Simulation summary

gas-phase reaction ZnCl(Me-amd) → ZnCl + Me-amd, Me-amd: N,N'-dimethylacetamidinato | PBE0-D3(BJ) | shortest Zn-N bond length to the leaving ligand in the reactant 1.993 Å | largest Zn-N separation between the centre and the leaving ligand in the reactant 1.998 Å | sum of Wiberg-Mayer bond orders to the leaving ligand 0.53 | q$_{Bader}$(LG), reactant (LG = leaving group) -0.54 e | vertical bond dissociation energy, electronic energy only 381 kJ/mol